DFT results

According to PBEsol on r2SCAN geometries, an additional bismuth atom in the amorphous Si3N4 matrix (q = +1 e, Fermi level in mid-gap, arithmetic mean over the global-minimum sites of the cells) (remark: not checked against measurements; a learned potential made the glass; the guest binds to a flaw of the glass in some cells) has a solution energy referenced to bulk Bi of 3.09 eV and a solution energy with a gas-phase Bi atom as reference of 0.19 eV.
At the PBEsol on r2SCAN geometries level, a ruthenium substitutional on nitrogen in Ta2N (P-31m) (most favorable crystallographically distinct site, rich conditions limited only by the pure elements or spontaneous vacancies, no other intermetallics or compounds included) (remark: not checked against measurements) shows an E_sol(Ru), Ta-rich, μ_Ru = E_bulk(Ru) of 4.49 eV and an E_sol(Ru), N-rich, μ_Ru = E_bulk(Ru) of 7.66 eV.
According to r2SCAN+rVV10, one NO molecule in Si4O5N2 in the amorphous state (deepest energy well in a single cell, centered 2.94 Å from the closest atom of the undisturbed matrix, with a closest contact of 2.77 Å between N and O) (remark: not checked against measurements; a learned potential made the glass; the search can miss sites where the gas takes an electron or reacts) has an E(host + dissolved gas) − E(host) − E(free gas) of -0.38 eV and a zero-point energy correction to the solution energy of 0.03 eV.
According to PBEsol on rescaled r2SCAN geometries, F trapped at a vacancy of Ti in TiSi (Pnma) (F next to 3 Ti and 3 Si, including the vacancy's formation, F taken from HF with release of H2, removed Ti referred to the pure element) (remark: not checked against measurements) has a solution energy E_sol excluding zero-point energy of 4.37 eV and a solution energy E_sol with r²SCAN ZPE of 4.30 eV.
At the r2SCAN level, interstitial Br in TiSi2 (Fddd) (most stable site, Br takes a site of Si and pushes that atom out, Br next to 5 Ti and 10 Si, host Si displaced off the lattice sites, Br taken from HBr with release of H2) (remark: not checked against measurements) shows a solution energy E_sol excluding zero-point energy of 4.48 eV and a solution energy E_sol including zero-point energy of 4.49 eV.
According to rev-vdW-DF2 on r2SCAN+rVV10 geometries, one H2 molecule in silicon oxycarbide (amorphous, 9 at% C, 0 at% H, model formula Si42C10O64) (deepest energy well in a single cell, centered 3.05 Å from the closest atom of the undisturbed matrix, with a closest contact of 2.75 Å between H and O) (remark: not checked against measurements; the glass is a bond-switching model) has an E(host + dissolved gas) − E(host) − E(free gas) of -0.15 eV.
According to RPBE on rescaled r2SCAN geometries, F at a vacancy trap on the O sublattice of IrO2 (P4_2/mnm) (F adjacent to 3 Ir and 1 O, including the cost of creating the vacancy, HF as F source with H2 as by-product, elemental reservoir for the removed O) (remark: not checked against measurements) has a solution energy E_sol excluding zero-point energy of 2.91 eV and a solution energy E_sol with r²SCAN ZPE of 2.87 eV.
According to PBEsol on rescaled r2SCAN geometries, I at a vacancy trap on the Al sublattice of CuAl2 (I4/mcm) (I adjacent to 4 Cu and 11 Al, including the cost of creating the vacancy, HI as I source with H2 as by-product, elemental reservoir for the removed Al) (remark: not checked against measurements) has a solution energy E_sol excluding zero-point energy of 2.11 eV and a solution energy E_sol with r²SCAN ZPE of 2.12 eV.
At the r2SCAN+rVV10 level, one N2 molecule in sp²-bonded amorphous phase of BN (deepest energy well in a single cell, centered 2.8 Å from the closest atom of the undisturbed matrix, with a closest contact of 2.72 Å between N and B) (remark: not checked against measurements; the glass is a bond-switching model; for the intact gas, which may also react with the glass) shows an E(host + dissolved gas) − E(host) − E(free gas) of -0.14 eV and a zero-point energy correction to the solution energy of 0.04 eV.
According to r2SCAN, La interstitial in a-SiOCN with 11% H (q = +1 e, Fermi level in mid-gap, arithmetic mean over the global-minimum sites of the cells) (remark: not checked against measurements; the glass is a bond-switching model) has a solution energy referenced to bulk La of -2.35 eV and a solution energy with a gas-phase La atom as reference of -6.27 eV.
At the r2SCAN on r2SCAN+rVV10 geometries level, one N2 molecule in hydrogenated amorphous silicon nitride (SiN:H) with 20% H (modelled as Si44N62H26) (at one cell's lowest site, centred 2.1 Å from the nearest atom of the undisturbed glass, closest contact N to H 1.99 Å) (remark: not checked against measurements; the glass is a bond-switching model; for the intact gas, which may also react with the glass) shows an E(host + dissolved gas) − E(host) − E(free gas) of 0.60 eV.
According to r2SCAN+rVV10 on rescaled r2SCAN geometries, F at a vacancy trap on the Al sublattice of OsAl (Pm-3m) (F adjacent to 2 Al, after one lattice Os hops into the Al vacancy, counting the cost of creating the vacancy, HF as F source with H2 evolved, pure Al as sink for the removed atom) (remark: not checked against measurements) has a solution energy E_sol excluding zero-point energy of 3.88 eV and a solution energy E_sol with r²SCAN ZPE of 3.80 eV.
According to rev-vdW-DF2 on r2SCAN+rVV10 geometries, one N2 molecule in HfO2 in the amorphous state (deepest energy well in a single cell, centered 1.87 Å from the closest atom of the undisturbed matrix, with a closest contact of 2.36 Å between N and O) (remark: not checked against measurements; a learned potential made the glass; bonds of the glass change; for the intact gas, which may also react with the glass) has an E(host + dissolved gas) − E(host) − E(free gas) of 1.25 eV.
According to PBEsol on r2SCAN geometries, a cobalt substitutional on titanium in TiB2 (P6/mmm) (remark: not checked against measurements; may not be converged with the cell's size) has a defect formation energy of dissolved Co, chemical potentials fixed by bulk Co and bulk Ti of 4.44 eV.
At the r2SCAN+rVV10 on r2SCAN geometries level, an added Mo atom in a-SiCN:H (H content 39 at.%) (q = +1 e, Fermi level in mid-gap, arithmetic mean over the global-minimum sites of the cells) (remark: not checked against measurements; the glass is a bond-switching model; the glass settled further in some cells) shows a solution energy referenced to bulk Mo of 3.64 eV and a solution energy with a gas-phase Mo atom as reference of -2.35 eV.
At the PBEsol on r2SCAN geometries level, a nickel interstitial defect in W2C (P-31m) (remark: not checked against measurements) shows a solution energy of Ni relative to bulk Ni of 2.29 eV.
According to r2SCAN+rVV10, one NO molecule in amorphous H12Si108 (a-Si:H, 10 at.% H) (deepest energy well in a single cell, centered 2.74 Å from the closest atom of the undisturbed matrix, with a closest contact of 2.59 Å between O and H) (remark: not checked against measurements; a learned potential made the glass; the search can miss sites where the gas takes an electron or reacts; for the intact gas, which may also react with the glass) has an E(host + dissolved gas) − E(host) − E(free gas) of -0.44 eV and a zero-point energy correction to the solution energy of 0.02 eV.
According to PBEsol on rescaled r2SCAN geometries, the bound vacancy–carbon pair in Mo (Im-3m) (C coordinated by 5 Mo, vacancy formation energy included, C from CH4 releasing H2) (remark: not checked against measurements) has a solution energy E_sol excluding zero-point energy of 3.96 eV and a solution energy E_sol with r²SCAN ZPE of 3.41 eV.
According to optB86b-vdW on r2SCAN geometries, a germanium substitutional on aluminum in Al3Sc (Pm-3m) (remark: not checked against measurements) has a defect formation energy of dissolved Ge, chemical potentials fixed by bulk Ge and bulk Al of 0.22 eV.
According to rev-vdW-DF2 on r2SCAN+rVV10 geometries, one H2 molecule in OSG network (SiCOH) of composition Si27C18O45H54 with 1.5 silicon atoms per CH3 group (most favorable site in one cell, center to nearest glass atom 2.69 Å before insertion, shortest contact after insertion 2.53 Å for H–H) (remark: not checked against measurements; the glass is a bond-switching model) has an E(host + dissolved gas) − E(host) − E(free gas) of -0.12 eV.
At the PBEsol on r2SCAN geometries level, an extra Na atom in organosilicate low-k glass (SiCOH) with one methyl group bonded to each Si (q = +1 e, Fermi level in mid-gap, arithmetic mean over the global-minimum sites of the cells) (remark: not checked against measurements; the glass is a bond-switching model) shows a solution energy referenced to bulk Na of -1.02 eV and a solution energy with a gas-phase Na atom as reference of -2.17 eV.
According to r2SCAN, Mo on Ru's site in RuAl (Pm-3m) (rich limits set by the pure elements or spontaneous vacancies, ignoring other compounds) (remark: not checked against measurements) has an E_sol(Mo), Ru-rich, μ_Mo = E_bulk(Mo) of 1.20 eV and an E_sol(Mo), Al-rich, μ_Mo = E_bulk(Mo) of -0.22 eV.
According to r2SCAN+rVV10 on rescaled r2SCAN geometries, O at a vacancy trap on the Ru sublattice of Ru2Al3 (I4/mmm) (O coordinated by 5 Al, vacancy formation energy included, O from H2O releasing H2, removed Ru referenced to elemental Ru) (remark: not checked against measurements) has a solution energy E_sol excluding zero-point energy of 1.23 eV and a solution energy E_sol with r²SCAN ZPE of 1.00 eV.
According to RPBE on r2SCAN geometries, an additional lanthanum atom in the amorphous Ru50Ta50 matrix (initially placed in the largest voids and relaxed, averaged over sites) (remark: not checked against measurements; a learned potential made the glass) has a solution energy referenced to bulk La of 1.68 eV.
At the HSE06 on r2SCAN geometries level, an additional ruthenium atom in the amorphous Si3N4 matrix (q = -1 e, Fermi level in mid-gap, arithmetic mean over the global-minimum sites of the cells) (remark: not checked against measurements; a learned potential made the glass; the guest binds to a flaw of the glass in some cells) shows a solution energy with a gas-phase Ru atom as reference of -3.17 eV.
At the optB86b-vdW on r2SCAN geometries level, a ruthenium substitutional on zirconium in ZrN (Fm-3m) (element-rich limits at μi = μi(pure element) or where a vacancy formation energy reaches zero, other compounds neglected) (remark: not checked against measurements) shows an E_sol(Ru), Zr-rich, μ_Ru = E_bulk(Ru) of 4.69 eV and an E_sol(Ru), N-rich, μ_Ru = E_bulk(Ru) of 1.88 eV.
According to r2SCAN+rVV10 on rescaled r2SCAN geometries, a fluorine interstitial defect in NiSi (Pnma) (lowest-energy site, F referenced to gas-phase F2) (remark: not checked against measurements) has a solution energy E_sol excluding zero-point energy of 0.53 eV and a solution energy E_sol with r²SCAN ZPE of 0.56 eV.
According to r2SCAN+rVV10 on rescaled r2SCAN geometries, the bound vacancy–oxygen pair in Rh (Fm-3m) (O coordinated by 3 Rh, vacancy formation energy included, O from H2O releasing H2) (remark: not checked against measurements) has a solution energy E_sol excluding zero-point energy of 3.85 eV and a solution energy E_sol with r²SCAN ZPE of 3.63 eV.
At the PBEsol on rescaled r2SCAN geometries level, a fluorine interstitial defect in Ta (Im-3m) (minimum-energy position, CN = 6 (F–Ta), via dissociation of HF into dissolved F and free H2) (remark: not checked against measurements) shows a solution energy E_sol excluding zero-point energy of 1.53 eV and a solution energy E_sol with r²SCAN ZPE of 1.48 eV.
According to PBE0-D3(BJ) on r2SCAN+rVV10 geometries, one HF molecule in phosphosilicate glass with one P to eight Si (modelled as Si32P4O74) (at one cell's lowest site, centred 2.43 Å from the nearest atom of the undisturbed glass, closest contact H to O 1.53 Å) (remark: not checked against measurements; the glass is a bond-switching model) has an E(host + dissolved gas) − E(host) − E(free gas) of -0.69 eV.
At the RPBE on r2SCAN geometries level, a tin substitutional on cobalt in CoSi2 (Fm-3m) (remark: not checked against measurements) shows a defect formation energy of dissolved Sn, chemical potentials fixed by bulk Sn and bulk Co of 3.82 eV.
At the PBEsol on r2SCAN geometries level, an extra Mg atom in amorphous Ti37Al27C36 (relaxed from the largest voids, mean over sites) (remark: not checked against measurements; a learned potential made the glass) shows a solution energy referenced to bulk Mg of 0.62 eV.